Calculated properties

| formula | symmetry | system | method | remark | result |
|---|---|---|---|---|---|
| monoclinic ZnP2S6 | C2/c | vacant S site, site 8f at 0.13 0.29 0.1, in the growth that favours it most | r²SCAN with HSE06 band edges | further charges may be stable | midgap formation energy 1.27 eV |
| ilmenite-type ZnTiO3 | R-3 | Zn on Ti's site, in the growth that favours it most | r²SCAN with HSE06 band edges | further charges may be stable | midgap formation energy 1.12 eV |
| Te2O5 | P21 | (102) surface, ending in O (out of TeO) over Te (out of TeO), O (out of 3 O), O (out of TeO), Te (out of TeO), 2 O (out of 3 O), O (out of TeO), Te (out of TeO) and 3 O, from the bulk band edges | r²SCAN | - | ionization potential 7.72 eV |
| Mn0.5Co0.5B | Pnma | disordered solid solution | r²SCAN | - | average manganese–boron nearest-neighbour (NN) separation 2.16 Å; average cobalt–boron nearest-neighbour (NN) separation 2.13 Å |